| Crystal | Symmetry | Case | Theory | Remark | Result |
|---|---|---|---|---|---|
| CaMgF4 | C2/c | - | r2SCAN meta-GGA | - | rms displacement along one axis at 0 K (Ca) 0.047 Å; rms displacement along one axis at 0 K (Mg) 0.051 Å; rms displacement along one axis at 0 K (F) 0.062 Å |
| YBiO4 | P2/c | n-type conduction | HSE06 with spin–orbit coupling | - | highest power factor over relaxation time (300 K) 2.7 ×10¹⁰ W/(m K² s); highest power factor over relaxation time (600 K) 7.3 ×10¹⁰ W/(m K² s); highest power factor over relaxation time (900 K) 13 ×10¹⁰ W/(m K² s) |
| manganese(II) bromide | P-3m1 | - | r2SCAN+U+rVV10 | without LO-TO splitting | top optical phonon 215 cm⁻¹ |
| sulvanite-type Cu3VTe4 | P-43m | at 600 K | r2SCAN+rVV10 | - | frequency below which heat is carried in 100 nm grains (50%) 39 cm-1; frequency below which heat is carried in 100 nm grains (90%) 86 cm-1 |
| tritin tetroxide | P42/mbc | at 600 K | r2SCAN meta-GGA | - | frequency below which heat is carried (50%) 36 cm-1; frequency below which heat is carried (90%) 180 cm-1 |
| MnIn2AlS6 | C2/c | - | r2SCAN and PBEsol+U | - | highest polar longitudinal frequency 391 cm-1 |
| ZnMoO4 | P2/c | holes | HSE06 with spin–orbit coupling | - | Seebeck coefficient at 900 K (doping 1e+18 per cm³) 844 μV/K; Seebeck coefficient at 900 K (doping 1e+19 per cm³) 646 μV/K; Seebeck coefficient at 900 K (doping 1e+20 per cm³) 448 μV/K; Seebeck coefficient at 900 K (doping 1e+21 per cm³) 250 μV/K |
| LaY2N3 | C2/m | p-type carriers | r2SCAN with spin–orbit coupling | The undoped crystal's own electrons and holes change the coefficient by 10 μV/K or more up to 10¹⁸ per cm³ at 600 K and up to 10¹⁹ at 900 K, and the second set's often at heavier doping and lower temperature too. Those values, of which some even have their sign reversed, hang on the gap, and on giving electrons and holes the same relaxation time. r2SCAN usually makes a gap too narrow. HSE06 gives these bands a gap of 1.04 eV | Seebeck coefficient at 900 K (doping 1e+18 per cm³) -144 μV/K; Seebeck coefficient at 900 K (doping 1e+19 per cm³) 218 μV/K; Seebeck coefficient at 900 K (doping 1e+20 per cm³) 385 μV/K; Seebeck coefficient at 900 K (doping 1e+21 per cm³) 205 μV/K |